Calculated properties

[rev-vdW-DF2//r²SCAN+rVV10] clean (100)-oriented TiN surface, reaction NiCp2 → Ni(C5H5)* + C5H5* (NiCp2 = bis(cyclopentadienyl)nickel) at a full inhibitor layer of aniline (bound by aniline → C6H6N* + ½ H2; 4.5 per nm²), lateral cell area: 1.78 nm² (remark: not checked against measurements; from a constrained structure, not a true saddle; its electronic state is in doubt): transition-state energy relative to the adsorbed state = 7.89 eV
[optB88-vdW//r²SCAN+rVV10] dehydrated a-SiO₂ (1.4 free OH nm⁻², strained and exposed Si), bis(ethylbenzene)molybdenum adsorbed, lateral cell area: 1.45 nm² (remark: not checked against measurements; one patch of a glass that a learned potential made; the slab has a lower form): molecular ΔE_ads (negative for binding) = -1.37 eV
[r²SCAN+rVV10] bare amorphous HfO2, reaction [C6H6N]* + Ru(tmm)(CO)3 → [C6H6N]Ru(tmm)(CO)2* + CO (Ru(tmm)(CO)3 = tricarbonyl(trimethylenemethane)ruthenium) at a full inhibitor layer of aniline (bound by aniline → C6H6N* + H*; 1.7 per nm²), 1.19 nm² cell (remark: an unconfirmed saddle; one patch of a glass that a learned potential made): reacting Ru–N bond distance at the saddle point = 3.03 angstrom, reacting Ru–C bond distance at the saddle point = 2.71 angstrom
[transition-state theory on r²SCAN+rVV10] clean (110) facet of W, reaction [C6H6N]* + HfCp2Me2 → Me* + [C6H6N]Hf(C5H5)2Me* (HfCp2Me2 = bis(cyclopentadienyl)dimethylhafnium) at a full inhibitor layer of aniline (bound by aniline → C6H6N* + ½ H2; 2.7 per nm²), supercell area 1.48 nm², p_gas = 10 Pa (remark: not checked against measurements; from a constrained structure, not a true saddle; its electronic state is in doubt; with estimated vibrations): lg(A/s⁻¹) for the forward reaction of the adsorbed reactant, T = 250 °C = 10.0, log10 of the rate constant from the adsorbed state in s⁻¹ at 250 °C = 12.2, log10(forward TOF / s⁻¹) at 250 °C, without the back reaction = 4.1
[transition-state theory on r²SCAN+rVV10] clean (0001) facet of Ru, bis(cyclopentadienyl)dimethylhafnium adsorbed on a full inhibitor layer of 3-hexyne (bound by hexyne → C6H9* + ½ H2; 3.2 per nm²), less one molecule per cell,, lateral cell area: 1.57 nm² (remark: not checked against measurements; with estimated vibrations): log10(k_des/s⁻¹) for molecular desorption at 150 °C = 11.9
[transition-state theory on rev-vdW-DF2//r²SCAN+rVV10] clean (111) facet of Cu, reaction Mo(PhEt)2 → C16H19Mo* + H* (by C-H scission; Mo(PhEt)2 = bis(ethylbenzene)molybdenum), supercell area 1.48 nm², p_gas = 10 Pa (remark: this method missed its lab check on sticking probabilities; crowded by its periodic images; the adsorbed molecule is an ion; the path was followed in a higher electronic state; the saddle may be that of another motion; with estimated vibrations): Ea(from adsorbed state, 250 °C) in the Arrhenius rate law = 1.58 eV, log10 of the rate constant from the adsorbed state in s⁻¹ at 250 °C = -2.0